Relaxed structures from a DFT study of Rh on Si's site at the Frank partial of vacancy type in Si (Fd-3m)

They can include metastable forms and reference structures, such as a clean host or a free molecule. Learned potentials proposed many of the starting structures, and made any amorphous part.

The defect in the dipole's cell (RhSi615, net moment 1 μB), relaxed in r2SCAN:
616
Lattice="21.269 -20.057 -2.2998 19.0102 20.057 1.6686 0 0 15.3992" pbc="T T T"
Si 34.018 -6.045 -0.561
Si 34.013 -3.646 -0.568
Si 29.54 -3.163 -0.565
Si 36.25 -2.791 -0.588
Si 36.227 -0.397 -0.596
Si 31.842 -7.047 -0.525
Si 22.991 -13.39 -0.354
Si 23.024 -11.038 -0.363
Si 29.711 -10.603 -0.441
Si 25.252 -10.17 -0.393
Si 25.285 -7.813 -0.399
Si 20.748 -7.294 -0.361
Si 27.468 -6.818 -0.435
Si 20.748 -4.987 -0.364
Si 27.49 -4.451 -0.417
Si 16.354 -4.166 -0.354
Si 22.953 -4.214 -0.372
Si 18.628 -1.137 -0.391
Si 18.422 -17.279 -0.316
Si 20.699 -16.528 -0.331
Si 20.734 -14.177 -0.33
Si 16.188 -13.31 -0.288
Si 16.203 -10.948 -0.287
Si 18.487 -10.335 -0.325
Si 18.507 -8.016 -0.338
Si 14.025 -6.874 -0.293
Si 14.046 -4.54 -0.335
Si 22.837 -1.934 -0.329
Si 11.763 -9.705 -0.187
Si 11.734 -7.317 -0.159
Si 24.959 -1.103 -0.247
Si 24.802 1.163 -0.243
Si 7.359 -6.05 -0.08
Si 27.052 1.432 -0.078
Si 7.392 -3.633 -0.038
Si 9.664 -2.884 -0.046
Si 0.552 0.389 0.04
Si 2.805 -0.383 0.055
Si 7.311 0.437 0.137
Si 9.55 -0.349 0.244
Si 13.198 -1.365 1.262
Si 32.824 -0.441 1.33
Si 39.676 -0.382 1.323
Si 37.42 0.392 1.312
Si 30.606 0.471 1.257
Si 30.697 -6.318 1.406
Si 30.684 -3.88 1.383
Si 32.861 -2.879 1.363
Si 15.479 -1.137 1.414
Si 30.609 2.993 1.412
Si 32.892 3.687 1.398
Si 32.922 6.102 1.426
Si 26.366 -13.263 1.542
Si 26.394 -10.887 1.528
Si 28.574 -9.889 1.49
Si 28.601 -7.501 1.485
Si 24.147 -7.114 1.533
Si 24.172 -4.775 1.54
Si 26.358 -3.755 1.51
Si 19.657 -1.919 1.537
Si 15.454 1.128 1.512
Si 28.555 7.368 1.502
Si 28.524 9.753 1.526
Si 21.851 -17.29 1.591
Si 24.112 -16.494 1.579
Si 17.316 -14.12 1.63
Si 24.137 -14.131 1.568
Si 19.595 -13.419 1.6
Si 19.629 -11.078 1.595
Si 21.885 -10.307 1.566
Si 15.116 -10.085 1.646
Si 21.916 -7.97 1.558
Si 15.116 -7.741 1.627
Si 17.407 -7.236 1.589
Si 17.434 -4.938 1.571
Si 19.655 -4.224 1.562
Si 12.974 -3.65 1.589
Si 26.393 -1.406 1.581
Si 21.809 -1.153 1.583
Rh 28.261 0.178 1.561
Si 21.757 1.148 1.642
Si 17.564 1.948 1.58
Si 23.967 4.184 1.629
Si 26.269 4.577 1.624
Si 19.571 5.003 1.648
Si 26.269 6.912 1.602
Si 21.792 8.039 1.64
Si 21.802 10.358 1.646
Si 24.083 10.982 1.613
Si 24.094 13.344 1.628
Si 12.842 -10.631 1.722
Si 23.907 1.908 1.72
Si 17.371 4.225 1.664
Si 12.779 4.416 1.734
Si 19.554 7.31 1.665
Si 14.993 7.803 1.711
Si 15.021 10.164 1.722
Si 17.249 11.041 1.689
Si 17.273 13.394 1.696
Si 19.529 14.186 1.67
Si 19.553 16.536 1.684
Si 21.828 17.29 1.671
Si 8.416 -6.99 1.829
Si 10.662 -6.362 1.791
Si 10.668 -3.944 1.837
Si 12.804 6.794 1.755
Si 10.558 10.6 1.783
Si 3.971 -3.551 1.919
Si 6.244 -2.802 1.905
Si 10.695 3.141 1.934
Si 6.227 3.656 1.94
Si 6.238 6.05 1.914
Si 8.418 7.05 1.881
Si 6.19 -0.389 2.036
Si 3.948 0.405 1.991
Si 3.989 2.797 1.953
Si 10.572 0.675 2.226
Si 12.621 -0.118 3.13
Si 36.287 -0.396 3.227
Si 34.047 0.407 3.214
Si 31.851 -7.059 3.319
Si 34.027 -6.053 3.284
Si 34.03 -3.657 3.275
Si 36.263 -2.792 3.255
Si 29.617 -0.732 3.27
Si 34.019 2.826 3.308
Si 36.292 3.57 3.286
Si 29.712 -10.604 3.409
Si 27.468 -6.806 3.42
Si 27.491 -4.433 3.424
Si 29.578 -3.184 3.362
Si 16.484 -1.898 3.356
Si 18.631 -1.136 3.448
Si 14.241 1.583 3.431
Si 29.633 4.01 3.375
Si 29.63 6.421 3.408
Si 31.874 7.039 3.368
Si 18.429 -17.278 3.537
Si 20.703 -16.526 3.52
Si 20.737 -14.175 3.52
Si 22.993 -13.388 3.496
Si 23.026 -11.036 3.487
Si 18.487 -10.335 3.525
Si 25.254 -10.167 3.457
Si 18.51 -8.015 3.51
Si 25.287 -7.81 3.454
Si 20.752 -7.291 3.486
Si 20.755 -4.983 3.481
Si 14.046 -4.541 3.515
Si 16.355 -4.165 3.495
Si 22.961 -4.209 3.465
Si 22.888 -1.924 3.477
Si 25.031 -1.124 3.475
Si 18.58 1.163 3.503
Si 27.367 1.227 3.518
Si 27.351 3.6 3.507
Si 25.183 7.777 3.53
Si 25.176 10.122 3.53
Si 27.448 10.68 3.468
Si 16.187 -13.315 3.563
Si 16.205 -10.952 3.563
Si 14.026 -6.874 3.557
Si 25.034 1.135 3.599
Si 20.727 1.932 3.551
Si 13.982 3.866 3.632
Si 20.67 4.238 3.564
Si 16.171 4.818 3.6
Si 22.887 4.959 3.551
Si 16.163 7.145 3.626
Si 22.896 7.258 3.559
Si 18.389 7.994 3.596
Si 18.402 10.327 3.607
Si 20.656 11.099 3.577
Si 20.678 13.438 3.588
Si 16.125 14.135 3.625
Si 22.956 14.143 3.561
Si 16.139 16.499 3.628
Si 18.398 17.298 3.612
Si 11.763 -9.705 3.664
Si 11.735 -7.318 3.691
Si 11.666 7.488 3.693
Si 11.699 9.878 3.696
Si 13.877 10.883 3.653
Si 13.898 13.261 3.653
Si 7.358 -6.049 3.771
Si 7.391 -3.632 3.812
Si 9.663 -2.884 3.804
Si 9.559 6.318 3.805
Si 2.804 -0.382 3.904
Si 0.551 0.39 3.887
Si 7.363 2.872 3.869
Si 9.548 3.887 3.853
Si 7.308 0.437 3.987
Si 9.548 -0.349 4.094
Si 13.201 -1.366 5.11
Si 32.994 -0.443 5.136
Si 30.779 0.344 5.078
Si 30.749 -3.933 5.247
Si 32.913 -2.88 5.209
Si 39.681 -0.381 5.176
Si 37.43 0.394 5.167
Si 32.886 3.662 5.249
Si 28.575 -9.888 5.34
Si 28.61 -7.5 5.334
Si 30.725 -6.35 5.262
Si 15.482 -1.137 5.26
Si 30.625 2.905 5.253
Si 32.924 6.084 5.276
Si 28.56 7.366 5.349
Si 21.849 -17.29 5.444
Si 24.111 -16.494 5.431
Si 24.136 -14.131 5.419
Si 26.366 -13.262 5.392
Si 19.624 -11.083 5.446
Si 26.395 -10.887 5.378
Si 21.878 -10.317 5.416
Si 21.902 -7.984 5.41
Si 17.408 -7.235 5.437
Si 24.128 -7.141 5.385
Si 17.436 -4.937 5.419
Si 24.134 -4.813 5.391
Si 19.659 -4.222 5.406
Si 26.319 -3.864 5.375
Si 12.974 -3.65 5.438
Si 19.675 -1.916 5.365
Si 21.834 -1.152 5.395
Si 15.454 1.128 5.358
Si 17.564 1.948 5.421
Si 26.278 4.533 5.431
Si 26.281 6.88 5.429
Si 28.525 9.752 5.377
Si 17.317 -14.122 5.481
Si 19.594 -13.422 5.45
Si 15.114 -10.087 5.495
Si 15.116 -7.742 5.475
Si 26.124 -1.565 5.477
Si 21.799 1.148 5.451
Si 23.966 1.895 5.499
Si 17.37 4.225 5.511
Si 23.974 4.174 5.464
Si 19.57 5.004 5.491
Si 19.553 7.311 5.512
Si 21.791 8.04 5.486
Si 21.801 10.359 5.494
Si 17.248 11.041 5.538
Si 24.081 10.986 5.46
Si 24.093 13.347 5.477
Si 17.273 13.394 5.544
Si 19.529 14.187 5.519
Si 19.553 16.537 5.533
Si 21.827 17.291 5.52
Si 12.841 -10.637 5.57
Si 10.661 -6.363 5.64
Si 12.778 4.416 5.583
Si 12.803 6.795 5.604
Si 14.993 7.804 5.56
Si 15.02 10.165 5.571
Si 10.561 10.592 5.629
Si 8.416 -6.991 5.679
Si 10.668 -3.944 5.686
Si 27.767 0.13 5.713
Si 8.417 7.048 5.732
Si 3.97 -3.549 5.769
Si 6.243 -2.801 5.755
Si 3.943 0.404 5.844
Si 3.987 2.797 5.804
Si 10.695 3.141 5.783
Si 6.225 3.655 5.791
Si 6.237 6.049 5.765
Si 6.187 -0.389 5.887
Si 10.572 0.674 6.076
Si 29.701 -0.684 6.9
Si 12.624 -0.119 6.978
Si 34.034 -6.055 7.139
Si 34.045 -3.659 7.132
Si 29.59 -3.155 7.14
Si 36.275 -2.791 7.112
Si 36.31 -0.396 7.096
Si 34.082 0.406 7.078
Si 36.294 3.57 7.138
Si 31.864 -7.073 7.18
Si 16.494 -1.896 7.198
Si 34.025 2.822 7.159
Si 29.627 3.982 7.206
Si 29.63 6.402 7.249
Si 31.871 7.031 7.214
Si 22.992 -13.389 7.347
Si 23.026 -11.037 7.338
Si 29.713 -10.605 7.26
Si 25.255 -10.166 7.308
Si 25.289 -7.807 7.303
Si 20.741 -7.298 7.337
Si 27.479 -6.805 7.27
Si 20.739 -4.991 7.333
Si 27.511 -4.43 7.279
Si 16.356 -4.164 7.342
Si 22.939 -4.217 7.32
Si 18.645 -1.137 7.284
Si 18.596 1.163 7.334
Si 14.242 1.583 7.277
Si 27.447 10.679 7.316
Si 18.423 -17.278 7.392
Si 20.699 -16.527 7.373
Si 20.735 -14.177 7.372
Si 16.181 -13.32 7.412
Si 16.2 -10.957 7.413
Si 18.482 -10.34 7.375
Si 18.502 -8.021 7.361
Si 14.026 -6.874 7.405
Si 14.048 -4.54 7.363
Si 22.786 -1.935 7.352
Si 24.895 -1.114 7.392
Si 20.747 1.93 7.366
Si 27.324 3.679 7.381
Si 20.669 4.236 7.405
Si 16.172 4.818 7.448
Si 22.885 4.954 7.387
Si 22.898 7.255 7.399
Si 25.185 7.768 7.358
Si 18.388 7.994 7.443
Si 25.176 10.116 7.368
Si 20.654 11.101 7.425
Si 20.677 13.44 7.438
Si 22.955 14.145 7.411
Si 11.763 -9.707 7.511
Si 11.735 -7.319 7.539
Si 24.877 1.152 7.489
Si 13.983 3.866 7.48
Si 16.162 7.145 7.475
Si 11.667 7.487 7.544
Si 11.7 9.877 7.547
Si 18.401 10.328 7.456
Si 13.879 10.882 7.504
Si 13.901 13.26 7.505
Si 16.127 14.135 7.476
Si 16.143 16.499 7.478
Si 18.401 17.298 7.463
Si 7.358 -6.049 7.619
Si 27.156 1.379 7.601
Si 7.391 -3.632 7.662
Si 9.663 -2.884 7.654
Si 0.543 0.39 7.747
Si 7.364 2.872 7.719
Si 9.549 3.886 7.703
Si 9.56 6.317 7.655
Si 2.798 -0.382 7.76
Si 7.309 0.437 7.837
Si 9.549 -0.349 7.944
Si 30.703 0.364 8.88
Si 32.899 -2.867 9.05
Si 13.212 -1.366 8.958
Si 32.937 -0.428 8.966
Si 39.672 -0.381 9.043
Si 37.416 0.393 9.043
Si 30.716 -6.327 9.099
Si 30.726 -3.895 9.068
Si 15.495 -1.137 9.107
Si 30.608 2.911 9.102
Si 32.876 3.658 9.095
Si 32.917 6.079 9.125
Si 26.366 -13.263 9.242
Si 26.395 -10.887 9.228
Si 28.576 -9.889 9.19
Si 28.612 -7.499 9.184
Si 24.124 -7.144 9.233
Si 24.126 -4.816 9.239
Si 26.313 -3.869 9.218
Si 19.633 -1.92 9.232
Si 15.461 1.128 9.199
Si 28.556 7.361 9.193
Si 28.526 9.749 9.223
Si 21.85 -17.291 9.295
Si 24.111 -16.494 9.28
Si 17.308 -14.127 9.331
Si 24.136 -14.131 9.269
Si 19.587 -13.427 9.3
Si 19.62 -11.087 9.295
Si 21.875 -10.32 9.266
Si 15.11 -10.091 9.345
Si 21.897 -7.987 9.258
Si 15.112 -7.746 9.326
Si 17.402 -7.239 9.288
Si 17.428 -4.941 9.27
Si 19.647 -4.226 9.259
Si 12.976 -3.649 9.287
Si 26.073 -1.578 9.335
Si 21.776 -1.15 9.275
Si 21.716 1.151 9.32
Si 17.572 1.946 9.256
Si 23.949 4.193 9.319
Si 26.247 4.591 9.291
Si 19.57 5.002 9.337
Si 26.265 6.92 9.284
Si 21.791 8.039 9.329
Si 21.801 10.358 9.34
Si 24.082 10.982 9.303
Si 24.093 13.344 9.323
Si 12.837 -10.639 9.42
Si 23.855 1.921 9.387
Si 17.371 4.224 9.358
Si 12.781 4.415 9.433
Si 19.554 7.31 9.358
Si 14.994 7.803 9.411
Si 15.021 10.164 9.423
Si 17.249 11.041 9.389
Si 17.273 13.394 9.397
Si 19.529 14.187 9.371
Si 19.551 16.537 9.386
Si 21.826 17.291 9.372
Si 8.417 -6.99 9.527
Si 10.663 -6.361 9.489
Si 10.67 -3.943 9.535
Si 12.804 6.793 9.455
Si 10.567 10.584 9.487
Si 3.97 -3.552 9.619
Si 6.243 -2.802 9.605
Si 27.695 0.119 9.592
Si 10.698 3.14 9.633
Si 6.226 3.655 9.641
Si 6.238 6.049 9.615
Si 8.418 7.048 9.582
Si 6.186 -0.39 9.738
Si 3.943 0.404 9.695
Si 3.987 2.797 9.655
Si 10.579 0.674 9.925
Si 29.647 -0.67 10.739
Si 12.633 -0.117 10.825
Si 31.853 -7.058 11.022
Si 34.025 -6.046 10.988
Si 34.024 -3.648 10.982
Si 29.572 -3.144 10.979
Si 36.257 -2.79 10.963
Si 36.243 -0.395 10.96
Si 33.979 0.402 10.95
Si 34 2.82 11.014
Si 36.277 3.564 10.99
Si 29.713 -10.606 11.108
Si 27.475 -6.804 11.117
Si 27.502 -4.427 11.126
Si 16.483 -1.898 11.06
Si 14.256 1.583 11.127
Si 29.609 3.987 11.056
Si 29.622 6.406 11.099
Si 31.865 7.029 11.063
Si 18.418 -17.28 11.238
Si 20.697 -16.529 11.221
Si 20.733 -14.178 11.22
Si 22.991 -13.39 11.196
Si 23.024 -11.037 11.186
Si 18.478 -10.343 11.224
Si 25.254 -10.167 11.157
Si 18.499 -8.024 11.21
Si 25.287 -7.808 11.151
Si 20.738 -7.301 11.187
Si 20.735 -4.994 11.183
Si 14.046 -4.541 11.215
Si 16.353 -4.166 11.195
Si 22.935 -4.22 11.172
Si 22.764 -1.94 11.212
Si 18.63 -1.137 11.157
Si 18.555 1.163 11.194
Si 20.693 1.936 11.236
Si 27.3 3.719 11.218
Si 22.87 4.971 11.244
Si 25.175 7.788 11.216
Si 25.172 10.129 11.221
Si 27.447 10.68 11.163
Si 16.173 -13.324 11.262
Si 16.195 -10.96 11.263
Si 14.025 -6.875 11.256
Si 24.87 -1.117 11.255
Si 24.816 1.15 11.335
Si 13.986 3.865 11.331
Si 20.657 4.243 11.26
Si 16.175 4.815 11.298
Si 16.165 7.143 11.325
Si 22.889 7.268 11.252
Si 18.392 7.991 11.294
Si 18.403 10.325 11.306
Si 20.657 11.097 11.275
Si 20.678 13.437 11.288
Si 16.128 14.135 11.33
Si 22.956 14.141 11.26
Si 16.144 16.5 11.336
Si 18.401 17.299 11.319
Si 11.762 -9.705 11.361
Si 11.734 -7.318 11.389
Si 27.087 1.428 11.404
Si 11.669 7.483 11.396
Si 11.704 9.872 11.403
Si 13.88 10.882 11.358
Si 13.902 13.261 11.361
Si 7.359 -6.05 11.469
Si 7.392 -3.633 11.511
Si 9.664 -2.884 11.503
Si 9.561 6.315 11.504
Si 2.8 -0.384 11.612
Si 0.545 0.389 11.602
Si 7.365 2.872 11.568
Si 9.55 3.885 11.552
Si 7.312 0.437 11.685
Si 9.552 -0.349 11.792
Si 13.202 -1.364 12.811
Si 30.497 0.377 12.82
Si 30.705 -6.323 12.946
Si 30.705 -3.891 12.917
Si 32.871 -2.867 12.906
Si 32.8 -0.429 12.861
Si 39.658 -0.382 12.888
Si 37.393 0.391 12.887
Si 32.851 3.653 12.949
Si 28.575 -9.89 13.037
Si 28.607 -7.503 13.031
Si 15.482 -1.137 12.964
Si 30.566 2.926 12.969
Si 32.906 6.076 12.976
Si 28.55 7.368 13.042
Si 21.851 -17.291 13.141
Si 24.112 -16.494 13.128
Si 24.136 -14.131 13.117
Si 19.588 -13.426 13.149
Si 26.366 -13.263 13.091
Si 19.621 -11.086 13.144
Si 26.394 -10.887 13.077
Si 21.876 -10.318 13.115
Si 21.901 -7.984 13.107
Si 17.404 -7.238 13.139
Si 24.128 -7.139 13.082
Si 17.43 -4.94 13.122
Si 24.132 -4.809 13.088
Si 19.652 -4.225 13.113
Si 26.32 -3.855 13.07
Si 12.974 -3.649 13.137
Si 19.647 -1.92 13.096
Si 21.797 -1.149 13.15
Si 15.457 1.128 13.062
Si 17.568 1.947 13.13
Si 26.238 4.6 13.148
Si 26.26 6.928 13.135
Si 28.523 9.753 13.072
Si 17.308 -14.127 13.178
Si 15.112 -10.088 13.194
Si 15.113 -7.743 13.176
Si 26.084 -1.556 13.18
Si 21.691 1.15 13.169
Si 23.819 1.932 13.233
Si 17.37 4.224 13.213
Si 23.942 4.202 13.168
Si 19.569 5.003 13.197
Si 19.554 7.31 13.214
Si 21.791 8.04 13.189
Si 21.801 10.359 13.194
Si 17.25 11.04 13.24
Si 24.082 10.983 13.16
Si 24.094 13.344 13.177
Si 17.273 13.393 13.249
Si 19.529 14.185 13.222
Si 19.552 16.536 13.238
Si 21.827 17.289 13.223
Si 12.837 -10.634 13.269
Si 10.662 -6.362 13.339
Si 12.782 4.413 13.284
Si 12.805 6.792 13.307
Si 14.995 7.802 13.262
Si 15.022 10.163 13.274
Si 10.562 10.593 13.331
Si 8.416 -6.991 13.378
Si 10.668 -3.944 13.386
Si 27.592 0.263 13.403
Si 8.419 7.047 13.431
Si 3.972 -3.552 13.47
Si 6.245 -2.802 13.455
Si 3.951 0.404 13.542
Si 3.989 2.797 13.504
Si 10.697 3.14 13.483
Si 6.227 3.655 13.49
Si 6.238 6.049 13.464
Si 6.192 -0.39 13.586
Si 10.574 0.675 13.775
Si 12.623 -0.118 14.678
Si 29.381 -0.706 14.794
Si 33.952 0.398 14.795
Si 36.277 3.564 14.835
Si 16.481 -1.898 14.911
Si 33.997 2.821 14.859
Si 29.592 4.01 14.913
Si 31.863 7.035 14.913
Si 14.244 1.582 14.982
Si 29.615 6.421 14.951
Si 27.447 10.679 15.016
Si 18.578 1.164 15.06
Si 20.723 1.933 15.114
Si 27.286 3.718 15.073
Si 20.665 4.24 15.117
Si 22.881 4.962 15.109
Si 22.894 7.261 15.109
Si 25.181 7.778 15.078
Si 18.39 7.993 15.146
Si 25.174 10.122 15.078
Si 20.657 11.098 15.127
Si 20.679 13.437 15.139
Si 22.957 14.142 15.112
Si 13.984 3.865 15.183
Si 16.173 4.816 15.151
Si 16.164 7.143 15.177
Si 11.666 7.489 15.245
Si 11.698 9.881 15.25
Si 18.403 10.326 15.157
Si 13.877 10.885 15.206
Si 13.895 13.265 15.209
Si 16.123 14.136 15.178
Si 16.135 16.501 15.184
Si 18.395 17.297 15.167
Si 7.365 2.872 15.418
Si 9.55 3.887 15.402
Si 9.56 6.317 15.354
